Simulation summary

Task: estimate the r²SCAN result for LiMn2HS2 (space group I-4m2).
Answer: volumetric mass density 3.10 g cm⁻³, ΔE vs. competing phases 93 meV per atom and cohesion energy 3.57 eV/atom